- C18H10Cl2O2S2 [P-1]: r2SCAN+D3(BJ) lowest Γ-point phonon frequency excluding acoustic modes (imaginary reported as negative) 56.93 cm⁻¹
- triclinic C6H4F4Br2As2 [P-1]: rVV10 (remark: without LO-TO splitting) highest Γ-point phonon frequency 3062 cm⁻¹
- orthorhombic Zr6TiV3Ag2 intermetallic [Cmmm]: DFT-r2SCAN (remark: doubtful) V/N 20 Å³ per atom
- YNi2B2 [Fddd]: PBEsol+DMFT largest lasting magnetic moment of any d shell in the paramagnetic regime 0.038 Bohr magnetons, largest instantaneous d-shell magnetic moment 1.067 Bohr magnetons, QP mass enhancement 1.095
- orthorhombic mercury lead tin sulfide HgPb2SnS4 [Cmmm]: DFT-r2SCAN ΔHf -0.4 eV atom⁻¹
- MgTlAlTe4 [I-4]: PET-OMAD-S (machine-learned potential) lowest Γ-point phonon frequency excluding acoustic modes (imaginary reported as negative) 45.43 cm⁻¹
- HfTiO4 [P-421m], -1.6% biaxial strain in the (001) plane: DFT-HSE06 theoretical min. direct gap 4.120 eV
- tetragonal RuMo2SiN2 [P4mm]: PET-OMat-S (machine-learned potential) bulk modulus 258 GPa